Calculated properties

Rb3ThPu2Te6 [C2/m] was studied in hybrid DFT (HSE06), where its computed smallest direct gap equals 0.35 eV.